At the r²SCAN level, AgBS2 (I-42d) shows a ΔEf of -0.35 eV/atom.